amorphous indium gallium zinc oxide with an atomic ratio of In:Ga:Zn = 4:2:3, O atom (bonded to 2 In and 2 Ga; to 2 In and 1 Ga without the defect; 3.41 Å from the defect) at an O vacancy (charge 0; the missing O was bonded to 1 In, 1 Ga and 1 Zn; nearest metals Ga at 1.5 Å, In at 1.7 Å, Zn at 2.3 Å, In at 3.2 Å and Zn at 3.4 Å) by HSE06 on r²SCAN geometries (remark: such values missed their lab check; a learned potential made the glass) => nuclear quadrupole coupling constant C_Q of ¹⁷O 2.38 MHz
a-InGaZnO4 obtained at a quenching rate of 3 K ps⁻¹, O atom (bonded to 2 Ga and 1 Zn; 2.33 Å from the defect) at an O vacancy holding one H (charge +1; as H on metal; the missing O was bonded to 2 Ga and 1 Zn; nearest metals Ga at 1.8 Å, Ga at 2.0 Å, Zn at 2.7 Å, Zn at 2.9 Å and Zn at 3.2 Å) by LAK on r²SCAN geometries (remark: such values missed their lab check; a learned potential made the glass; the sign means little, as η is near 1) => nuclear quadrupole coupling constant C_Q of ¹⁷O -5.12 MHz